Simulation summary

ωB97M-V//r2SCAN+rVV10 gives the reaction [C2H6N]* + Ru(EtCp)2 → EtCp* + [C2H6N]Ru(EtCp) (Ru(EtCp)2 = bis(ethylcyclopentadienyl)ruthenium) at a full inhibitor layer of (dimethylamino)trimethylsilane (bound by SiMe3(NMe2) → SiC3H9* + C2H6N*; 0.7 per nm²) on dried amorphous SiO2 surface exposing strained Si sites (free OH density 1.4 nm⁻²) (1.45 nm² surface unit cell) (remark: not checked against measurements; a higher saddle may lie on the way; from a constrained structure, not a true saddle; one patch of a glass that a learned potential made; the slab has a lower form) a transition-state energy relative to the separated reactants of 3.52 eV and an energy barrier with respect to the adsorbed state of 4.66 eV. r2SCAN+rVV10 predicts that MoCl5 adsorbed on a full inhibitor layer of (dimethylamino)trimethylsilane (bound by SiMe3(NMe2) → SiC3H9* + C2H6N*; 1.1 per nm²) on Mo(110)-(2×1)-O (0.5 ML, threefold hollow sites) (1.82 nm² surface unit cell) has a closest Mo···O contact, Mo of the molecule to O of the surface of 2.22 Å, a closest Cl···Mo contact, Cl of the molecule to Mo of the surface of 2.49 Å, a height of the precursor's Mo relative to the undisturbed layer's topmost non-H atom of -0.6 Å and a total Bader charge of the adsorbed molecule of -1.12 e. RPBE//r2SCAN+rVV10 gives the reaction N-H* + MoOCl4 → N-MoCl4(OH)* on TiN(111):NH (one NH in each N site of the next layer to grow) (0.93 nm² surface unit cell) (remark: r2SCAN+rVV10 missed its lab check on barriers) a transition-state energy relative to the separated reactants of 0.30 eV. transition-state theory on optB88-vdW//r2SCAN+rVV10 gives the reaction Hf(OiPr)4 → Hf(OiPr)3* + OiPr* (Hf(OiPr)4 = tetraisopropoxohafnium) at a full inhibitor layer of acetic acid (bound by AcOH → C2H3O2* + ½ H2; 6.7 per nm²) on pristine Cu(111) (surface cell area 1.48 nm², p = 10 Pa) (remark: not checked against measurements; a higher saddle may lie on the way; a surface atom is drawn up, over an unknown barrier; from a constrained structure, not a true saddle; the inhibitors move aside, over an unknown barrier; with estimated vibrations) a log10 of the rate constant from the adsorbed state in s⁻¹ at 250 °C of -9.7. r2SCAN+rVV10 gives the reaction [C6H5N]H* + Hf(NMe2)4 → [C6H5N]Hf(NMe2)3* + HNMe2 (Hf(NMe2)4 = tetrakis(dimethylamido)hafnium) at a full inhibitor layer of aniline (bound by aniline + OH* → C6H6N* + H2O; 3.3 per nm²) on hydroxylated hexagonal La2O3(0001), with 10.0 OH per nm² (1.20 nm² cell) (remark: an unconfirmed saddle; other bonds change too; the slab has a lower form; the surface has many forms, and lower ones may exist) a shorter reacting H-N distance at the transition state of 1.27 Å, a max of the two reacting H-N distances at the TS of 1.38 Å, a shorter reacting Hf-N distance at the transition state of 2.19 Å and a max of the two reacting Hf-N distances at the TS of 3.90 Å. transition-state theory on optB88-vdW//r2SCAN+rVV10 gives the reaction Mo(NtBu)2(NMe2)2 → Mo(NtBu)2(NMe2)* + NMe2* (Mo(NtBu)2(NMe2)2 = bis(tert-butylimido)bis(dimethylamido)molybdenum) at a full inhibitor layer of butanethiol (bound by BuSH → C4H9S* + ½ H2; 6.1 per nm²), less one molecule per cell, on pristine W(110) (surface cell area 1.48 nm², p = 10 Pa) (remark: not checked against measurements; a surface atom is drawn up, over an unknown barrier; from a constrained structure, not a true saddle; the final products' energy is unknown; the reference layer relaxed to a lower form; with estimated vibrations) a base-10 logarithm of the per-site net rate in s⁻¹ at 150 °C, assuming no competing reactions of -71.4, a base-10 logarithm of the per-site net rate in s⁻¹ at 250 °C, assuming no competing reactions of -59.0 and a base-10 logarithm of the per-site net rate in s⁻¹ at 350 °C, assuming no competing reactions of -50.6. HSE06-D3(BJ)//r2SCAN+rVV10 gives the reaction Si-H* + SiH3Cl → Si-Cl* + SiH4 on Si0.5Ge0.5(100)-(2×1) slab with one H adsorbed on each atom of the surface dimers (1.22 nm² surface unit cell) (remark: r2SCAN+rVV10 missed its lab check on barriers; one random arrangement of the alloy) an energy barrier with respect to the adsorbed state of 1.70 eV and a transition-state energy relative to the separated reactants of 1.29 eV. HSE06-D3(BJ)//r2SCAN+rVV10 predicts that the reaction O-H* + Hf(NMe2)4 → O-Hf(NMe2)3* + HNMe2 (Hf(NMe2)4 = tetrakis(dimethylamido)hafnium) at a full inhibitor layer of butyltrihydroxysilane (bound by Si(nBu)(OH)3 + OH* → SiC4H11O3* + H2O; 4.2 per nm²), less one molecule per cell, on amorphous HfO2 with 6.7 OH/nm² (1.19 nm² surface unit cell) (remark: not checked against measurements; one patch of a glass that a learned potential made; the inhibitors move aside, over an unknown barrier; the reference layer relaxed to a lower form) has a transition-state energy relative to the separated reactants of 2.24 eV, an energy barrier with respect to the adsorbed state of 3.22 eV, an ETS(inhibited) − ETS(uninhibited), each at its best site of 4.29 eV, an energy change of reaction from isolated reactants to adsorbed products of 1.42 eV and an energy of the separated products relative to the separated reactants of 0.57 eV. transition-state theory on rev-vdW-DF2//r2SCAN+rVV10 predicts that tetrakis(dimethylamido)hafnium adsorbed on a full inhibitor layer of bis(dimethylamino)dimethylsilane (bound by SiMe2(NMe2)2 → SiC4H12N* + C2H6N*; 1.3 per nm²), less one molecule per cell, on bare cubic TaN(100), distorted (1.54 nm² cell) (remark: not checked against measurements; its electronic state is in doubt; the ideal slab's distortion is peculiar to this cell; with estimated vibrations) has an Arrhenius activation energy of molecular desorption at 250 °C of 3.00 eV, a lg(k_des/s⁻¹), molecular desorption, T = 150 °C of -10.1, a lg(k_des/s⁻¹), molecular desorption, T = 250 °C of -3.3 and a lg(k_des/s⁻¹), molecular desorption, T = 350 °C of 1.4. transition-state theory on optB88-vdW//r2SCAN+rVV10 predicts that the reaction MoOCl4 → MoCl4* + O* on pristine Ru(10-10) (surface cell area 0.92 nm², p = 10 Pa) (remark: r2SCAN+rVV10 missed its lab check on sticking probabilities; a bond of the adsorbed molecule is much longer than in the gas; a higher saddle may lie on the way; its electronic state is in doubt; r2SCAN+rVV10's magnetism here may be an artefact; the product can fall back, so it assumes a further step that takes 1 s; with estimated vibrations) has a base-10 logarithm of the per-site net rate in s⁻¹ at 150 °C, assuming no competing reactions of 4.0, a base-10 logarithm of the per-site net rate in s⁻¹ at 250 °C, assuming no competing reactions of 3.4, a base-10 logarithm of the per-site net rate in s⁻¹ at 350 °C, assuming no competing reactions of 2.8 and a base-10 logarithm of the per-site net rate in s⁻¹ at 450 °C, assuming no competing reactions of 2.4. transition-state theory on optB88-vdW//r2SCAN+rVV10 gives the reaction O-H* + AlMe2(OiPr) → O-AlMe2* + iPrOH (AlMe2(OiPr) = isopropoxodimethylaluminium) at a full inhibitor layer of (dimethylamino)trimethylsilane (bound by SiMe3(NMe2) + H* → SiC3H9* + C2H7N; 2.7 per nm²) on amorphous Al2O3 with 7.2 OH/nm² (surface cell area 1.11 nm², p = 10 Pa) (remark: not checked against measurements; one patch of a glass that a learned potential made; the slab has a lower form; the top may be a constrained point on the way into the layer; with estimated vibrations) a base-10 logarithm of the per-site net rate in s⁻¹ at 150 °C, assuming no competing reactions of -0.6, a base-10 logarithm of the per-site net rate in s⁻¹ at 250 °C, assuming no competing reactions of -1.4 and a base-10 logarithm of the per-site net rate in s⁻¹ at 350 °C, assuming no competing reactions of -1.9. HSE06-D3(BJ)//r2SCAN+rVV10 predicts that the reaction MoF4(μ-O)* + H2 → MoHF3(μ-O)* + HF on Si(100)-(2×1), with one H on each dimer atom, carrying the product of MoOF4 → MoOF4* (with new covalent bonds, with further changes of bonds) (1.18 nm² surface unit cell) (remark: not checked against measurements; a higher saddle may lie on the way; other bonds change too; the precursor's own reaction is doubtful; the saddle may be that of another motion) has an energy barrier with respect to the adsorbed state of 0.94 eV, a transition-state energy relative to the separated reactants of 0.88 eV and a highest barrier measured from an on-path minimum of 1.37 eV. r2SCAN+rVV10 predicts that the reaction O-H* + Mo(NMe2)4 → O-Mo(NMe2)3* + HNMe2 (Mo(NMe2)4 = tetrakis(dimethylamido)molybdenum) on amorphous WO3 with 4.1 OH per nm² (a model of tungsten's native oxide) (1.46 nm² cell) (remark: one patch of a glass that a learned potential made) has a Bader charge of the reacting H atom at the transition state of 0.62 e, a Bader charge of the reacting Mo atom at the transition state of 2.18 e and a Bader charge of the reacting N atom at the transition state of -1.17 e. r2SCAN+rVV10 gives the reaction F* + Hf(NEtMe)4 → NEtMe* + HfF(NEtMe)3 (Hf(NEtMe)4 = tetrakis(ethylmethylamido)hafnium) on amorphous Si3N4 slab terminated by F (4.3 per nm²) and NH (4.3 per nm²) (1.16 nm² surface unit cell) (remark: this method missed its lab check on barriers; crowded by its periodic images; its edge-sharing tetrahedra may be unusually reactive; one patch of a glass that a learned potential made; the slab has a lower form) an energy barrier with respect to the adsorbed state of 1.00 eV and a transition-state energy relative to the separated reactants of -0.31 eV. optB88-vdW//r2SCAN+rVV10 gives the reaction C3H9Si* + H2O → C3H10OSi + H* at a full inhibitor layer of (dimethylamino)trimethylsilane (bound by SiMe3(NMe2) + H* → SiC3H9* + C2H7N; 2.8 per nm²) on wurtzite CoO(0001) with 5.7 bridging OH per nm² (a model of native cobalt oxide) (1.40 nm² surface unit cell) (remark: r2SCAN+rVV10 missed its lab check on layers' densities and losses; a higher saddle may lie on the way; a lower path may exist; includes a rearrangement of the surface; the saddle covers only part of the step; this method nearly closes the oxide's gap) an energy barrier with respect to the adsorbed state of 1.27 eV. transition-state theory on optB88-vdW//r2SCAN+rVV10 predicts that the reaction RuCp2 → Ru(C5H5)* + C5H5* (RuCp2 = bis(cyclopentadienyl)ruthenium) on wurtzite-phase ZnO(0001) hydroxylated to a coverage of 5.6 bridge-bonded OH per nm² (surface cell area 1.08 nm², p = 10 Pa) (remark: r2SCAN+rVV10 missed its lab check on sticking probabilities; from a constrained structure, not a true saddle; the polar slab has an unscreened field; with estimated vibrations) has a log10 of the rate constant from the adsorbed state in s⁻¹ at 250 °C of -1.4.